Simulation summary

| Formula | Case | Method | Shortest distance from the molecule's Cl to the surface's Ti [Å] | Shortest distance from the molecule's Mo to the surface's N [Å] | Largest Mo-Cl bond stretch on adsorption [%] | net Bader charge of the adsorbed molecule [e] |
|---|---|---|---|---|---|---|
| bare TiN(100) | MoCl5 adsorbed, 1.16 nm² cell | r2SCAN+rVV10 | 2.42 | 2.23 | 10 | -1.43 |